First-principles data

compound; symmetry; theory; remark; net spin moment [μB per atom]; measured
VNiSb; F-43m; DFT (r2SCAN); -; 0.67; -
Rb3GaO3; C2/m; DFT (r2SCAN); -; 0.00; -
YPt₅Al₂; I4/mmm; DFT (r2SCAN); -; 0.00; -
Ir₂AgZn₂B₂; I4/mmm; DFT (r2SCAN); -; 0.00; -
Ac₂Sn₂O₇; Cmc2₁; DFT (r2SCAN); -; 0.00; -
TbNiAl₂; Cmcm; DFT (r2SCAN); 4f moments left out; 0.00; saturation moment per atom 1.75 μB (MgCuAl2 type, polycrystal, 2 K, in 90 kOe field, magnetization)
SbIO6; R-3; r²SCAN+rVV10; -; 0.00; -
AgNbSe₃; Cmcm; DFT (r2SCAN); -; 0.00; -
VMoOsRh; P2/m; DFT (r2SCAN); the magnetic order is undecided; 0.00; -
ZnSnF6; R-3; PBE0; -; 0.00; -
ScCoNi; Imma; DFT (r2SCAN); -; 0.36; -
TlAs₂O₆; P-31m; DFT (r2SCAN); -; 0.00; -
Sr3Rh8B6; Fmmm; DFT (r2SCAN); -; 0.00; -
PuMg₂Ni₂; Pmmn; DFT (r2SCAN); -; 0.00; -
ThGa; Pnma; DFT (PBE); -; 0.00; -
rutile NiO₂; -; DFT (r2SCAN); -; 0.13; -